r2SCAN+rVV10 run on monoclinic TiInPdTe3 (No. 11) finished: V/N = 25.6 Å^3/atom
r²SCAN run on orthorhombic Pt5Co (No. 38) finished: V/N = 14.9 Å^3/atom
r2SCAN+rVV10 run on LaPd2Bi2 (P4/nmm) finished: V/N = 24.5 Å^3/atom
r2SCAN+rVV10 run on monoclinic SnBa2P2 (No. 14) finished: V/N = 31.5 Å^3/atom